DFT results

pyrrolidine adsorbed on α-cristobalite SiO2(101) with 4.9 single silanols per nm², undissociated, 0.61 molecules/nm² by r2SCAN+rVV10 -> surface distortion energy 0.67 eV, ΔE_def of the adsorbate 0.02 eV, interaction energy of the deformed adsorbate and surface -1.71 eV, ΔEc,nl on adsorption (nonlocal dispersion term) -0.24 eV
HI over Ir(111) partly covered by a (2×2) O adlayer of one-quarter monolayer in fcc threefold hollows, undissociated, 0.98 molecules/nm² by r2SCAN+rVV10 (remark: at best metastable, as a reacted form is lower in r2SCAN+rVV10) -> surface distortion energy 0.08 eV, ΔE_def of the adsorbate 0.01 eV, interaction energy of the deformed adsorbate and surface -1.11 eV, ΔEc,nl on adsorption (nonlocal dispersion term) -0.34 eV, change in vibrational zero-point energy (ZPE) due to adsorption 0.04 eV, highest harmonic ν̃ of the adsorbate 2133 cm-1
N2 on chlorinated monoclinic HfO2(-111) with 2.3 terminal and 6.9 bridging Cl per nm², undissociated, 0.76 molecules/nm² by r2SCAN+rVV10 -> surface distortion energy 0.00 eV, ΔE_def of the adsorbate 0.00 eV, interaction energy of the deformed adsorbate and surface -0.12 eV, ΔEc,nl on adsorption (nonlocal dispersion term) -0.08 eV, change in vibrational zero-point energy (ZPE) due to adsorption 0.01 eV, highest harmonic ν̃ of the adsorbate 2428 cm-1
BH3/(2×2)-O/Ru(0001) with a quarter monolayer of hcp-site O, undissociated, 0.99 molecules/nm² by r2SCAN+rVV10 (remark: at best metastable, as a reacted form is lower in r2SCAN+rVV10) -> surface distortion energy 0.29 eV, ΔE_def of the adsorbate 1.98 eV, interaction energy of the deformed adsorbate and surface -4.67 eV, ΔEc,nl on adsorption (nonlocal dispersion term) -0.24 eV, change in vibrational zero-point energy (ZPE) due to adsorption 0.06 eV, highest harmonic ν̃ of the adsorbate 2553 cm-1
C2H4 on fluorinated wurtzite ZnO(10-10) with 11.9 F/nm², undissociated, 0.75 molecules/nm² by r2SCAN+rVV10 (remark: the surface is metastable, as it has a lower form; a bond of the surface opens) -> surface distortion energy 0.65 eV, ΔE_def of the adsorbate 0.02 eV, interaction energy of the deformed adsorbate and surface -1.33 eV, ΔEc,nl on adsorption (nonlocal dispersion term) -0.11 eV, change in vibrational zero-point energy (ZPE) due to adsorption 0.07 eV, highest harmonic ν̃ of the adsorbate 3224 cm-1
WCl6 adsorbed on a bare anatase TiO2(101) slab, undissociated, 0.86 molecules/nm² by r2SCAN+rVV10 (remark: at best metastable, as a reacted form is lower in r2SCAN+rVV10) -> surface distortion energy 0.04 eV, ΔE_def of the adsorbate 0.04 eV, interaction energy of the deformed adsorbate and surface -0.87 eV, ΔEc,nl on adsorption (nonlocal dispersion term) -0.47 eV
EtOH adsorbed on Si(111), with one H on each top Si atom, undissociated, 0.87 molecules/nm² by r2SCAN+rVV10 -> surface distortion energy 0.01 eV, ΔE_def of the adsorbate 0.00 eV, interaction energy of the deformed adsorbate and surface -0.23 eV, ΔEc,nl on adsorption (nonlocal dispersion term) -0.15 eV
di-sec-butylamine adsorbed on hydroxylated α-Al2O3(0001), with 15.3 bridging OH per nm², undissociated, 0.73 molecules/nm² by r2SCAN+rVV10 -> surface distortion energy 0.07 eV, ΔE_def of the adsorbate 0.11 eV, interaction energy of the deformed adsorbate and surface -1.10 eV, ΔEc,nl on adsorption (nonlocal dispersion term) -0.57 eV
TiCl4 adsorbed on OH-terminated amorphous Ta2O5 (4.7 OH nm⁻²), undissociated, 0.79 molecules/nm² by r2SCAN+rVV10 (remark: distant slab atoms move, so it may depend on the cell's size; one small patch, and a learned potential made the glass; the surface is metastable, as it has a lower form) -> surface distortion energy 2.14 eV, ΔE_def of the adsorbate 2.28 eV, interaction energy of the deformed adsorbate and surface -5.92 eV, ΔEc,nl on adsorption (nonlocal dispersion term) -0.56 eV, change in vibrational zero-point energy (ZPE) due to adsorption 0.03 eV, highest harmonic ν̃ of the adsorbate 446 cm-1
N2O/NH-terminated TiN(111), NH filling the next N layer, undissociated, 1.08 molecules/nm² by r2SCAN+rVV10 (remark: an idealized termination) -> surface distortion energy 0.01 eV, ΔE_def of the adsorbate 0.00 eV, interaction energy of the deformed adsorbate and surface -0.20 eV, ΔEc,nl on adsorption (nonlocal dispersion term) -0.13 eV, change in vibrational zero-point energy (ZPE) due to adsorption 0.01 eV, highest harmonic ν̃ of the adsorbate 2333 cm-1
GaEt3 adsorbed on bare NiAl(110), coverage 1.08 per nm², intact by r2SCAN+rVV10 (remark: at best metastable, as a reacted form is lower in r2SCAN+rVV10) -> surface distortion energy 0.13 eV, ΔE_def of the adsorbate 1.31 eV, interaction energy of the deformed adsorbate and surface -2.43 eV, ΔEc,nl on adsorption (nonlocal dispersion term) -0.65 eV
atomic O adsorbed on bare InP(110), coverage 0.68 per nm² by r2SCAN+rVV10 -> surface distortion energy 0.13 eV, interaction energy of the deformed adsorbate and surface -4.67 eV, ΔEc,nl on adsorption (nonlocal dispersion term) -0.04 eV, change in vibrational zero-point energy (ZPE) due to adsorption 0.08 eV, highest harmonic ν̃ of the adsorbate 1098 cm-1
PH3 on NH2/NH-covered amorphous Si3N4 (4.3 and 4.3 per nm², respectively), undissociated, 0.86 molecules/nm² by r2SCAN+rVV10 (remark: one small patch, and a learned potential made the glass; the surface is metastable, as it has a lower form) -> surface distortion energy 0.01 eV, ΔE_def of the adsorbate 0.00 eV, interaction energy of the deformed adsorbate and surface -0.35 eV, ΔEc,nl on adsorption (nonlocal dispersion term) -0.18 eV, change in vibrational zero-point energy (ZPE) due to adsorption 0.05 eV, highest harmonic ν̃ of the adsorbate 2414 cm-1
GaEt3 adsorbed on bare bixbyite Y2O3(111), undissociated, 0.52 molecules/nm² by r2SCAN+rVV10 -> surface distortion energy 0.26 eV, ΔE_def of the adsorbate 0.65 eV, interaction energy of the deformed adsorbate and surface -3.42 eV, ΔEc,nl on adsorption (nonlocal dispersion term) -0.63 eV
adsorbed SiCl4 on the clean (001) surface of C54-TiSi2, undissociated, 0.64 molecules/nm² by r2SCAN+rVV10 (remark: the thin slab distorts; the surface is metastable, as it has a lower form; at best metastable, as a reacted form is lower in r2SCAN+rVV10) -> surface distortion energy 0.05 eV, ΔE_def of the adsorbate 0.06 eV, interaction energy of the deformed adsorbate and surface -0.84 eV, ΔEc,nl on adsorption (nonlocal dispersion term) -0.40 eV, change in vibrational zero-point energy (ZPE) due to adsorption 0.01 eV, highest harmonic ν̃ of the adsorbate 615 cm-1
HF adsorption on Si0.5Ge0.5(100), each dimer OH-terminated at Si and H-terminated at Ge, in an alternating (zigzag) arrangement along the row, undissociated, 0.82 molecules/nm² by r2SCAN+rVV10 (remark: one random arrangement of the alloy) -> surface distortion energy 0.05 eV, ΔE_def of the adsorbate 0.05 eV, interaction energy of the deformed adsorbate and surface -0.82 eV, ΔEc,nl on adsorption (nonlocal dispersion term) -0.09 eV, change in vibrational zero-point energy (ZPE) due to adsorption 0.07 eV, highest harmonic ν̃ of the adsorbate 3136 cm-1